orthorhombic tin tetraborate in P2$_1$2$_1$2, gap: G0W0 by the Bethe-Salpeter equation (on r2SCAN's bands, from G0W0's gap) => theoretical optical gap (first bright exciton, based on the G₀W₀ band gap) 5.79 eV
HfGeO4 in I41/a, gap: G0W0 by the Bethe-Salpeter equation (on r2SCAN's bands, from G0W0's gap) => theoretical optical gap (first bright exciton, based on the G₀W₀ band gap) 6.43 eV
orthorhombic potassium trisulfide in Cmc2$_1$, gap: G0W0 by the Bethe-Salpeter equation (on r2SCAN's bands, from G0W0's gap) => theoretical optical gap (first bright exciton, based on the G₀W₀ band gap) 3.22 eV
rhombohedral Y$_6$WO$_{12}$ (yttrium tungsten oxide) in R-3, gap: G0W0 by the Bethe-Salpeter equation (on r2SCAN's bands, from G0W0's gap) => theoretical optical gap (first bright exciton, based on the G₀W₀ band gap) 4.65 eV
cubic Na$_{16}$PdO$_7$ (sodium palladium oxide) in Fm-3m, gap: G0W0 by the Bethe-Salpeter equation (on r2SCAN's bands, from G0W0's gap) => theoretical optical gap (first bright exciton, based on the G₀W₀ band gap) 2.33 eV
Pb3P4O13 in P-1 by the Bethe-Salpeter equation (on r2SCAN's bands, from G0W0's gap) => theoretical optical gap (first bright exciton, based on the G₀W₀ band gap) 6.05 eV